First-principles data

amorphous HfO2 with 6.7 OH per nm², carrying the product of O-H* + RuO4 → O-RuO3(OH)*, reaction RuO3(OH)* + H2 → RuHO2(OH)2*, surface cell area 1.19 nm² / r2SCAN+rVV10 (remark: not checked against measurements; one patch of a glass that a learned potential made; other bonds change too) / reaction energy to the adsorbed products, relative to the separated reactants: -0.25 eV
the reaction CH2NH2* → CH2* + NH2* on Co/Si-terminated CoSi(100) / r2SCAN+rVV10//rev-vdW-DF2 (remark: not checked against measurements; the energy of spin polarization is rev-vdW-DF2's; the slab's lower magnetic state isn't used) / Δ_rE for separately adsorbed species: -0.35 eV
amorphous TiO₂ surface with an OH density of 4.1 nm⁻², reaction C6H6N* + H2 → aniline + H* at a full inhibitor layer of aniline (bound by aniline + OH* → C6H6N* + H2O; 2.7 per nm²), 1.46 nm² slab cell, gas phase at 10 Pa / transition-state theory on r2SCAN+rVV10 (remark: this method missed its lab check on layers' densities and losses; one patch of a glass that a learned potential made) / log10 of the net rate per site in s⁻¹ at 150 °C, ignoring competing reactions: -10.9 / log10 of the net rate per site in s⁻¹ at 250 °C, ignoring competing reactions: -7.8 / log10 of the net rate per site in s⁻¹ at 350 °C, ignoring competing reactions: -6.1 / log10 of the net rate per site in s⁻¹ at 450 °C, ignoring competing reactions: -4.9
AlCo (Pm-3m, cubic), V_Al–C complex, C adjacent to 4 Co and 1 Al, E_f(vacancy) included, reference states: C(diamond) for the solute, pure Al for the removed atom / r²SCAN (remark: not checked against measurements; run without spin, though r2SCAN would give the crystal moments) / solution energy without ZPE correction: 4.70 eV
shorted parallel-plate capacitor made of (0001)-oriented WZ GaN and (111)-oriented, carbon-terminated TiC electrodes, single-domain film of 8 cation layers, rocksalt TiC strained to the film lattice / r2SCAN+rVV10 (remark: not checked against measurements; an interface reacted) / out-of-plane lattice strain in the center of the film relative to bulk under the same in-plane strain: 0.1 %
NbI₅ (P-1, triclinic) / rev-vdW-DF2 (remark: not checked against measurements; has imaginary modes) / formation energy (from solid Nb and I₂ gas): -0.8 eV/atom
adsorbate-free TiN(100) paired with non-crystalline SiO₂ bearing 4.1 OH per square nanometre, initial uptake of WF6 after the inhibitor (dimethylamino)trimethylsilane (100 Pa; a layer with a one-molecule gap in each cell wherever it stays), precursor partial pressure 10 Pa / transition-state theory on r2SCAN+rVV10 (no better than guessing on published processes) (remark: this method missed its lab check on sticking probabilities; first steps on ideal surfaces, not a film's selectivity; one patch of a glass that a learned potential made; the limits are for a further step that takes 1 s or no time; the slab has a lower form; this approach missed its lab check on selectivity) / lower limit of the base-10 logarithm of the rate of uptake on TiN(100) relative to that on SiO₂ at 250 °C: 7.1 / upper limit of log10 of the uptake rate on TiN(100) over that on SiO₂ at 250 °C: 9.8
free pair of neutral hydrogen and tellurium atoms, lowest electronic state found, relative to the separated-atom limit / scalar-relativistic Hartree-Fock (remark: not checked against measurements) / V(r = 0.25 Å): 689.4 eV / V(r = 0.3 Å): 465.2 eV / V(r = 0.35 Å): 322.1 eV / V(r = 0.4 Å): 228.9 eV / V(r = 0.45 Å): 167.3 eV / V(r = 0.5 Å): 125.4 eV
amorphous In-Ga-Zn oxide (In:Ga:Zn = 1:1:4), In atom (neighbours O at 2.09, 2.11, 2.12, 2.13 and 2.21 Å; nearest metal Zn at 2.98 Å; 3.13 Å from the defect) at interstitial H (charge 0; as H on metal; nearest metals Zn at 1.8 Å, Zn at 1.8 Å, Ga at 3.1 Å, In at 3.1 Å and Zn at 3.2 Å) / HSE06 on r2SCAN geometries (remark: a learned potential made the glass; the structure isn't a minimum in HSE06; this form is never the stable one in HSE06) / s-like net spin within the atom's PAW radius: -0.002 electrons / l = 1 projected spin population in the atom's PAW augmentation sphere: -0.002 electrons / d-projected spin population within the atomic PAW sphere: -0.001 electrons
gaseous Ir(PMe3), name: (trimethylphosphine)iridium / binary-encounter-Bethe (BEB) theory on Hartree-Fock orbitals with an ωB97M-V threshold (remark: not checked against measurements; Hartree-Fock's electronic state may differ from DFT's) / total ionisation cross section σ_ion for 8 eV electrons: 0.308 Å² / total ionisation cross section σ_ion for 10 eV electrons: 1.23 Å² / total ionisation cross section σ_ion for 12 eV electrons: 2.55 Å² / total ionisation cross section σ_ion for 15 eV electrons: 4.72 Å² / total ionisation cross section σ_ion for 20 eV electrons: 8.91 Å² / total ionisation cross section σ_ion for 30 eV electrons: 14.6 Å²
GaN, Fe-H pair (Fe_{Ga}–Hᵢ), charge 0, spin 2, about Cs symmetry, nucleus: Ga with 4 N at 1.93 to 1.96 Å, 2.75 Å from the atom with the most spin, mean of 2 alike / HSE06 (remark: the isotropic part lacks core polarization) / principal value of A(⁶⁹Ga) closest to zero: 3.79 MHz / middle principal value of A(⁶⁹Ga) by magnitude: 4.75 MHz / gallium-69 hyperfine parameter along the principal axis of strongest coupling: 6.25 MHz
amorphous In-Ga-Zn-O (In:Ga:Zn = 4:2:3), In atom (bonded to 5 O; 3.46 Å from the defect) at an O vacancy holding one H (charge +1; as H on metal; the missing O was bonded to 1 In, 1 Ga and 1 Zn; nearest metals Ga at 1.9 Å, Zn at 2.3 Å, In at 2.6 Å, Zn at 3.0 Å and In at 3.5 Å) / r²SCAN (remark: such values missed their lab check, which had only other elements; a learned potential made the glass) / C_Q(¹¹⁵In): -150 MHz / asymmetry η_Q of the quadrupole coupling tensor: 0.70